Computed values

Cd4Pt2InAl (space group P-6m2); PET-OMAD-S (machine-learned potential) (remark: without LO-TO splitting); top zone-centre optical mode 256 1/cm
MgAgInTe3 (space group Cm); PBEsol; formation energy from the elements -0.4 eV atom⁻¹
ordered AgI0.75Br0.25 (space group I-42m); r2SCAN+D3(BJ); harmonic mean of the directional hole effective masses 0.496 m_0
CsAgF5 (space group C2/m); WC (remark: doubtful: it includes the strain energy of another functional's geometry); formation energy from the elements -1.5 eV atom⁻¹
HgZn3S2Se2 (space group Pm), under uniaxial strain of +1% in the [100] direction; PBEsol; cell volume per atom 22 A^3/atom
Cu2Sc2SeSTe2 (space group C2), in the unit cell of Cu2Ga2SeSTe2; r2SCAN; computed electronic band gap 0.8 eV
MgAgIn (space group F-43m); PBEsol; cell volume per atom 22 A^3/atom
HfHgSe2 (space group P3m1); r2SCAN; formation energy from the elements -1.1 eV atom⁻¹
lithium thioindate (space group R-3m); r2SCAN+rVV10; computed Eg^dir 2.308 eV; vs experimental value: LiInS2 (orthorhombic, Pna21): band gap = 3.57 eV
ordered ZnS0.75Te0.25 (space group R3m); LDA; formation energy from the elements -0.8 eV atom⁻¹
Cs4GaBr5 (space group I4); HSE06; computed Eg^dir 4.676 eV
Ca2In2S5 (space group P-3m1), +0.8% biaxial strain in the (0001) plane; vdW-DF2; min. optical phonon freq. at Γ (imag. as negative) 32.71 1/cm
InWN3 (space group P2_1/m); PET-MAD-S 1.6 (machine-learned potential); B0 92 GPa
LuAl2Si2 (space group P-3m1), (0001)-plane biaxial strain: +0.8%; PBEsol; min. optical phonon freq. at Γ (imag. as negative) 154.2 1/cm
In3Al2NSb4 (space group R3m); r2SCAN; electronic density of states near the Fermi level (within about 0.2 eV) 0.133 states/eV per atom
HgCu2SiS2Se2 (space group Fmm2); PBEsol (remark: doubtful: two programs disagree under PBEsol); harmonic mean of the directional hole effective masses 0.401 m_0